Computed values

diffusion of the interstitial H along the (211) twin boundary in θ-CuAl2 was studied in PBEsol (remark: not checked against measurements), where its defect segregation energy with respect to bulk CuAl₂ (negative = bound) equals -0.11 eV.